[r2SCAN] ScTaB₄ in Immm, orthorhombic: absorption cross section per unit volume of a small sphere in water from 400 to 700 nm = 15 μm²/μm³, absorption cross section per unit volume of a small sphere in water from 700 to 1350 nm = 4.7 μm²/μm³
[r2SCAN] Ti₄RhCu in Cmmm, orthorhombic: absorption cross section per unit volume of a small sphere in water from 400 to 700 nm = 15 μm²/μm³, absorption cross section per unit volume of a small sphere in water from 700 to 1350 nm = 3.8 μm²/μm³
[r2SCAN] Ti₂Ni₂GeSb in I4̄2d, tetragonal: absorption cross section per unit volume of a small sphere in water from 400 to 700 nm = 8.0 μm²/μm³, absorption cross section per unit volume of a small sphere in water from 700 to 1350 nm = 1.3 μm²/μm³
[r2SCAN+rVV10] Y₄PTe₃ in Cmmm, orthorhombic: absorption cross section per unit volume of a small sphere in water from 400 to 700 nm = 17 μm²/μm³, absorption cross section per unit volume of a small sphere in water from 700 to 1350 nm = 14 μm²/μm³
[r2SCAN] Y₃IrC₄ in C2/m, monoclinic: absorption cross section per unit volume of a small sphere in water from 400 to 700 nm = 19 μm²/μm³, absorption cross section per unit volume of a small sphere in water from 700 to 1350 nm = 6.2 μm²/μm³
[r2SCAN] Ca₂RuSn₂ in C2/m, monoclinic: absorption cross section per unit volume of a small sphere in water from 400 to 700 nm = 20 μm²/μm³, absorption cross section per unit volume of a small sphere in water from 700 to 1350 nm = 6.7 μm²/μm³
[r2SCAN] LaNiZn₂Al in Imm2, orthorhombic: absorption cross section per unit volume of a small sphere in water from 400 to 700 nm = 20 μm²/μm³, absorption cross section per unit volume of a small sphere in water from 700 to 1350 nm = 5.3 μm²/μm³
[r2SCAN+rVV10] ZrTeS in R3m, rhombohedral: absorption cross section per unit volume of a small sphere in water from 400 to 700 nm = 17 μm²/μm³, absorption cross section per unit volume of a small sphere in water from 700 to 1350 nm = 2.1 μm²/μm³
[r2SCAN] Mn₃FeN₄ in I4̄2m, tetragonal: absorption cross section per unit volume of a small sphere in water from 400 to 700 nm = 17 μm²/μm³, absorption cross section per unit volume of a small sphere in water from 700 to 1350 nm = 7.1 μm²/μm³
[r2SCAN] Sc2Mo2Ge2C in C2/m: absorption cross section per unit volume of a small sphere in water from 400 to 700 nm = 11 μm²/μm³, absorption cross section per unit volume of a small sphere in water from 700 to 1350 nm = 4.9 μm²/μm³
[r2SCAN] FeCo₂Ni₉ in P4/mmm, tetragonal: absorption cross section per unit volume of a small sphere in water from 400 to 700 nm = 12 μm²/μm³, absorption cross section per unit volume of a small sphere in water from 700 to 1350 nm = 3.8 μm²/μm³
[r2SCAN] RbMg₄Tl₅ in P4/mmm, tetragonal: absorption cross section per unit volume of a small sphere in water from 400 to 700 nm = 17 μm²/μm³, absorption cross section per unit volume of a small sphere in water from 700 to 1350 nm = 1.2 μm²/μm³